With ωB97M-V//ωB97X-D3(BJ), we obtain for the gas-phase dissociative electron attachment e⁻ + SiMe2(nPr) → SiMe2⁻ + nPr (remark: not checked against measurements) a thermochemical threshold energy at 0 K of 2.07 eV. With ωB97M-V//ωB97X-D3(BJ), we obtain for the gas-phase dissociative electron attachment e⁻ + TiCl(OMe)3 → Ti(OMe)3⁻ + Cl (remark: not checked against measurements) a thermochemical threshold energy at 0 K of 4.10 eV. Calculations on the gas-phase ion-pair formation e⁻ + HSCH2CH2SH → CH2CH2SH⁺ (rearranged) + SH⁻ + e⁻ (parent molecule: 1,2-ethanedithiol) with r2SCAN-D4//ωB97X-D3(BJ) (remark: not checked against measurements) yield a thermochemical threshold energy at 0 K of 7.48 eV. With ωB97M-V//ωB97X-D3(BJ), we obtain for the gas-phase dissociative electron attachment e⁻ + InH2(iPr) → InH(iPr) + H⁻ (remark: not checked against measurements) a thermochemical threshold energy at 0 K of 2.23 eV. Calculations on the gas-phase dissociative electron attachment e⁻ + SiF2(NEtMe) → SiF(NEtMe)⁻ + F with r2SCAN-D4//ωB97X-D3(BJ) (remark: not checked against measurements) yield a thermochemical threshold energy at 0 K of 4.83 eV. Calculations on gas-phase negative ion formation via e⁻ + MoF5Cl → MoF5 + Cl⁻ with PBE0-D3(BJ)//ωB97X-D3(BJ) (remark: not checked against measurements) yield a thermochemical threshold energy at 0 K of -1.49 eV. With B2GP-PLYP-D3(BJ)//ωB97X-D3(BJ), we obtain for the gas-phase dissociative ionization e⁻ + Se(CF3)Cl → SeCl⁺ + CF3 + 2 e⁻ (remark: not checked against measurements) a thermochemical threshold energy at 0 K of 11.69 eV. With B2GP-PLYP-D3(BJ)//ωB97X-D3(BJ), we obtain for the gas-phase dissociative ionization e⁻ + Hf(NH2)3(NMe2) → Hf(NH2)3⁺ + NMe2 + 2 e⁻ (remark: not checked against measurements) a thermochemical threshold energy at 0 K of 9.92 eV. With B2GP-PLYP-D3(BJ)//ωB97X-D3(BJ), we obtain for the gas-phase electron-impact dissociative ionization HfF4(PH3) + e⁻ → PH3⁺ + HfF4 + 2e⁻ (remark: not checked against measurements) a thermochemical threshold energy at 0 K of 10.19 eV. Calculations on the reaction SF2Br(g) + e⁻ → SFBr⁻(g) + F(g) with ωB97M-V//ωB97X-D3(BJ) (remark: not checked against measurements) yield a thermochemical threshold energy at 0 K of 0.21 eV. Calculations on the gas-phase dissociative ionization e⁻ + RuO3F → RuO3 + F⁺ + 2 e⁻ with r2SCAN-D4//ωB97X-D3(BJ) (remark: not checked against measurements) yield a thermochemical threshold energy at 0 K of 21.04 eV. With r2SCAN-D4//ωB97X-D3(BJ), we obtain for the gas-phase dissociative ionization e⁻ + nBuOH → CH2CH2OH⁺ (rearranged) + C2H5 + 2 e⁻ (parent molecule: 1-butanol) a thermochemical threshold energy at 0 K of 9.79 eV. Calculations on the gas-phase dissociative electron attachment e⁻ + CFCl2Br → CCl2Br⁻ + F with r2SCAN-D4//ωB97X-D3(BJ) (remark: not checked against measurements) yield a thermochemical threshold energy at 0 K of 2.31 eV. Calculations on the gas-phase ion-pair formation e⁻ + Si(NEt2)(OMe)2 → Si(NEt2)(OMe)⁺ + OCH3⁻ + e⁻ with ωB97M-V//ωB97X-D3(BJ) (remark: not checked against measurements) yield a thermochemical threshold energy at 0 K of 9.02 eV. Calculations on the gas-phase ion-pair formation e⁻ + BH2(NMe2) → BH2⁺ + NMe2⁻ + e⁻ with PBE0-D3(BJ)//ωB97X-D3(BJ) (remark: not checked against measurements) yield a thermochemical threshold energy at 0 K of 13.54 eV. With ωB97M-V//ωB97X-D3(BJ), we obtain for the gas-phase dissociative electron attachment e⁻ + MoO2MeCl → Mo(O)MeCl⁻ + O (remark: not checked against measurements; unsure, as CCSD(T) disagrees) a thermochemical threshold energy at 0 K of 4.51 eV. With ωB97M-V//ωB97X-D3(BJ), we obtain for dissociative ionization of gaseous CHFClI into CFClI + H⁺ + 2 e⁻ by electron impact a thermochemical threshold energy at 0 K of 17.51 eV. With B2GP-PLYP-D3(BJ)//ωB97X-D3(BJ), we obtain for the gas-phase ion-pair formation e⁻ + TeMe(NCO) → TeMe⁺ + NCO⁻ + e⁻ (remark: not checked against measurements) a thermochemical threshold energy at 0 K of 7.36 eV. With PBE0-D3(BJ)//ωB97X-D3(BJ), we obtain for the gas-phase dissociative ionization e⁻ + GaMe3(NMe3) → GaMe3⁺ + NMe3 + 2 e⁻ (remark: not checked against measurements) a thermochemical threshold energy at 0 K of 9.27 eV. Calculations on the gas-phase dissociative ionization e⁻ + ZnCp2 → ZnCp⁺ + Cp + 2 e⁻ with ωB97M-V//ωB97X-D3(BJ) (remark: not checked against measurements) yield a thermochemical threshold energy at 0 K of 9.97 eV. Calculations on the gas-phase ion-pair formation e⁻ + SnCl3(acac) → SnCl2(acac)⁺ + Cl⁻ + e⁻ (acac: acetylacetonato) with B2GP-PLYP-D3(BJ)//ωB97X-D3(BJ) (remark: not checked against measurements) yield a thermochemical threshold energy at 0 K of 6.55 eV. Calculations on the EI fragmentation pathway TiBr + e⁻ → Ti⁺ + Br + 2e⁻ (gas phase) with PBE0-D3(BJ)//ωB97X-D3(BJ) (remark: not checked against measurements; includes a large, rough spin-orbit shift) yield a thermochemical threshold energy at 0 K of 10.49 eV. With ωB97M-V//ωB97X-D3(BJ), we obtain for the gas-phase fragmentation of NiPr into separated CH3CHN⁺ (isomerized) and CH3⁻ ions by inelastic electron scattering (parent molecule: isopropylnitrene) (remark: not checked against measurements) a thermochemical threshold energy at 0 K of 7.22 eV. Calculations on the gas-phase ion-pair formation e⁻ + Ta(OEt)5 → Ta(OEt)4⁺ + OEt⁻ + e⁻ with ωB97M-V//ωB97X-D3(BJ) (remark: not checked against measurements) yield a thermochemical threshold energy at 0 K of 7.20 eV. Calculations on the pyridine-loss channel leading to GeCl4⁻ in gas-phase DEA to GeCl4·py (py: pyridine) with PBE0-D3(BJ)//ωB97X-D3(BJ) (remark: not checked against measurements) yield a thermochemical threshold energy at 0 K of -1.81 eV. With r2SCAN-D4//ωB97X-D3(BJ), we obtain for Cl⁻ formation from gaseous WCl2(OH) by electron-induced ion-pair dissociation, leaving WCl(OH)⁺ (remark: not checked against measurements) a thermochemical threshold energy at 0 K of 8.24 eV. Calculations on the gas-phase ion-pair formation e⁻ + Zr(NMe2)(OH)3 → Zr(NMe2)(OH)2⁺ + OH⁻ + e⁻ with ωB97M-V//ωB97X-D3(BJ) (remark: not checked against measurements) yield a thermochemical threshold energy at 0 K of 9.50 eV. Calculations on dissociative electron attachment to gas-phase Ga(O2CH) giving Ga⁻ + O2CH with ωB97M-V//ωB97X-D3(BJ) (remark: not checked against measurements; an atom's spin-orbit lowering may be too small) yield a thermochemical threshold energy at 0 K of 4.64 eV. Calculations on dissociative ionization of gaseous TiOF into TiO + F⁺ + 2 e⁻ by electron impact with B2GP-PLYP-D3(BJ)//ωB97X-D3(BJ) (remark: not checked against measurements) yield a thermochemical threshold energy at 0 K of 23.16 eV. With PBE0-D3(BJ)//ωB97X-D3(BJ), we obtain for In⁻ formation via the gas-phase ion-pair process In(NH3) + e → In⁻ + NH3⁺ + e (remark: not checked against measurements; an atom's spin-orbit lowering may be too small) a thermochemical threshold energy at 0 K of 9.94 eV. With PBE0-D3(BJ)//ωB97X-D3(BJ), we obtain for electron-impact cracking of SeH(CF3) gas to SeH⁺ + CF3 + 2e⁻ (remark: not checked against measurements) a thermochemical threshold energy at 0 K of 12.42 eV. Calculations on the gas-phase dissociative electron attachment e⁻ + EtOH → OEt⁻ + H (parent molecule: ethanol) with PBE0-D3(BJ)//ωB97X-D3(BJ) (remark: not checked against measurements) yield a thermochemical threshold energy at 0 K of 2.70 eV.